Computed values

We ran hybrid DFT (HSE06) on the (001) surface of Pb2CdS3 (Immm) (18.2 Å film) and found that its electron affinity is 3.5 eV.
We ran BLYP+D3(BJ) on the (010) surface of CsLiCdO2 (P-1) (11.2 Å film) and found that its electron affinity is 1.7 eV.
When a (100) slab of Pb2SnS3 (Immm) (slab thickness = 4.1 Å) is calculated with DFT (PBEsol), the electron affinity is 3.2 eV.
We ran HISS+SOC on the (100) surface of LiAg3Cl4 (I-42m) (11.6 Å film) and found that its electron affinity is 4.7 eV.
We ran r²SCAN+rVV10 on a substitutional S impurity at the Se site (SSe) (6-fold site) in a sheet of Bi2Se2Te (1 in every 14 substituted) (remark: doubtful) and found that its electron affinity is 4.5 eV.
When a freestanding sheet of GeBiTe3 (P-31m) (4L) is calculated with r²SCAN+D3(BJ)-ATM, the electron affinity is 4.3 eV.
When a (010) slab of marcasite-type OsTe2 (slab thickness = 16.0 Å) is calculated with r²SCAN+rVV10, the electron affinity is 4.9 eV.
When a (11-20) slab of Zn5SSe3Te (R3m) (slab thickness = 8.0 Å) is calculated with DFT (PBEsol), the electron affinity is 3.7 eV.